Calculated properties

Within r2SCAN meta-GGA, hexagonal tantalum hemicarbide (No. 186) is found to have a crystallographic density Dx of 14.92 g/cm³, a signed distance to the hull of all other phases (positive above) of 80 meV atom⁻¹, a crystal binding energy relative to isolated atoms of 8.46 eV/atom and a density of states at the Fermi energy of 0.25 per eV per atom. When Ta2C (P-3m1) is measured, the density is 15.1 g/cm³ (298 K). When Ta2C (hexagonal) is measured, the cohesive energy is 8.58 eV per atom (atomization energy from thermochemical data at 298 K).

Within r2SCAN meta-GGA, orthorhombic Sc2ZrTaReOs3 (No. 25) is found to have a crystallographic density Dx of 14.00 g/cm³, a signed distance to the hull of all other phases (positive above) of 97 meV atom⁻¹, a crystal binding energy relative to isolated atoms of 7.16 eV/atom and a density of states at the Fermi energy of 0.69 per eV per atom.

Within r2SCAN meta-GGA, triclinic cobalt pyrovanadate (No. 2) is found to have a crystallographic density Dx of 4.13 g/cm³, a signed distance to the hull of all other phases (positive above) of 22 meV atom⁻¹ and a crystal binding energy relative to isolated atoms of 5.57 eV/atom.

rhombohedral Fe3TiN4 (No. 166) was studied in OFR2, where its crystallographic density Dx equals 6.65 g/cm³ and its density of states at the Fermi energy equals 0.40 per eV per atom.

triclinic Mg6VMn3Fe5H30 (No. 1) was studied in r2SCAN meta-GGA, where its crystallographic density Dx equals 3.47 g/cm³ and its signed distance to the hull of all other phases (positive above) equals 29 meV atom⁻¹.

orthorhombic W3TeS5 (No. 36) was studied in r²SCAN+rVV10, where its crystallographic density Dx equals 7.84 g/cm³, its signed distance to the hull of all other phases (positive above) equals 25 meV atom⁻¹ and its crystal binding energy relative to isolated atoms equals 5.52 eV/atom.

Within r2SCAN meta-GGA, orthorhombic Ir2W3O12 (No. 35) is found to have a crystallographic density Dx of 9.45 g/cm³, a signed distance to the hull of all other phases (positive above) of 160 meV atom⁻¹ and a crystal binding energy relative to isolated atoms of 5.97 eV/atom.

PaPtSn (F-43m) was studied in r2SCAN meta-GGA, where its crystallographic density Dx equals 12.15 g/cm³, its signed distance to the hull of all other phases (positive above) equals -8 meV atom⁻¹, its crystal binding energy relative to isolated atoms equals 5.97 eV/atom and its density of states at the Fermi energy equals 0.36 per eV per atom.

Within r2SCAN meta-GGA, trigonal Al7Ge33 (No. 147) is found to have a crystallographic density Dx of 4.80 g/cm³, a signed distance to the hull of all other phases (positive above) of 53 meV atom⁻¹, a crystal binding energy relative to isolated atoms of 3.78 eV/atom and a density of states at the Fermi energy of 0.12 per eV per atom.

Within r²SCAN+rVV10, rhombohedral Tl2NbSe2 (No. 160) is found to have a crystallographic density Dx of 8.64 g/cm³, a signed distance to the hull of all other phases (positive above) of 40 meV atom⁻¹, a crystal binding energy relative to isolated atoms of 4.03 eV/atom and a density of states at the Fermi energy of 0.40 per eV per atom.

Pb3CuRu4O14 (R-3m) was studied in r2SCAN meta-GGA, where its crystallographic density Dx equals 8.22 g/cm³, its signed distance to the hull of all other phases (positive above) equals 15 meV atom⁻¹, its crystal binding energy relative to isolated atoms equals 4.66 eV/atom and its density of states at the Fermi energy equals 0.30 per eV per atom.

Within r2SCAN meta-GGA, cubic FeCo3 (No. 221) is found to have a crystallographic density Dx of 8.73 g/cm³, a signed distance to the hull of all other phases (positive above) of 97 meV atom⁻¹, a crystal binding energy relative to isolated atoms of 4.72 eV/atom and a density of states at the Fermi energy of 0.54 per eV per atom.

rhombohedral MgBe12C5N2 (No. 166) was studied in r²SCAN+rVV10, where its crystallographic density Dx equals 2.64 g/cm³, its signed distance to the hull of all other phases (positive above) equals 9 meV atom⁻¹ and its crystal binding energy relative to isolated atoms equals 5.36 eV/atom.

orthorhombic SmPt2Ge (No. 62) was studied in DFT-LDA, where its crystallographic density Dx equals 14.22 g/cm³ and its density of states at the Fermi energy equals 0.35 per eV per atom.

Within r2SCAN meta-GGA, Cs2Ca4SiAs2 (P-3m1) is found to have a crystallographic density Dx of 3.03 g/cm³ and a crystal binding energy relative to isolated atoms of 3.04 eV/atom.

hexagonal Ta2VN3 (No. 189) was studied in r2SCAN meta-GGA, where its crystallographic density Dx equals 11.63 g/cm³, its crystal binding energy relative to isolated atoms equals 7.11 eV/atom and its density of states at the Fermi energy equals 0.182 per eV per atom.

NbMoO4 (P2/c) was studied in r2SCAN meta-GGA, where its crystallographic density Dx equals 6.02 g/cm³ and its crystal binding energy relative to isolated atoms equals 6.35 eV/atom.

Within r2SCAN meta-GGA, monoclinic Li13W15N28 (No. 12) is found to have a crystallographic density Dx of 10.11 g/cm³, a signed distance to the hull of all other phases (positive above) of 42 meV atom⁻¹, a crystal binding energy relative to isolated atoms of 5.66 eV/atom and a density of states at the Fermi energy of 0.35 per eV per atom.

orthorhombic CsMoTcO7 (No. 58) was studied in r²SCAN+U+rVV10, where its crystallographic density Dx equals 4.71 g/cm³ and its signed distance to the hull of all other phases (positive above) equals 29 meV atom⁻¹.

Within r2SCAN meta-GGA, Cd2SiS4 (Pnma) is found to have a crystallographic density Dx of 4.09 g/cm³, a signed distance to the hull of all other phases (positive above) of 26 meV atom⁻¹ and a crystal binding energy relative to isolated atoms of 3.42 eV/atom.

Within r2SCAN meta-GGA, cubic Ta3AgAl2C (No. 227) is found to have a crystallographic density Dx of 11.47 g/cm³, a crystal binding energy relative to isolated atoms of 6.36 eV/atom and a density of states at the Fermi energy of 0.306 per eV per atom.

rhombohedral RbLiIn2F6 (No. 160) was studied in r²SCAN+rVV10, where its crystallographic density Dx equals 5.03 g/cm³, its signed distance to the hull of all other phases (positive above) equals 44 meV atom⁻¹ and its crystal binding energy relative to isolated atoms equals 4.08 eV/atom.

Nd2Ni12As7 (P-6) was studied in r2SCAN meta-GGA, where its crystallographic density Dx equals 8.63 g/cm³, its signed distance to the hull of all other phases (positive above) equals 3 meV atom⁻¹ and its density of states at the Fermi energy equals 0.47 per eV per atom.

orthorhombic CaLaAg3 (No. 63) was studied in r2SCAN meta-GGA, where its crystallographic density Dx equals 6.50 g/cm³, its signed distance to the hull of all other phases (positive above) equals 20 meV atom⁻¹, its crystal binding energy relative to isolated atoms equals 3.21 eV/atom and its density of states at the Fermi energy equals 0.66 per eV per atom.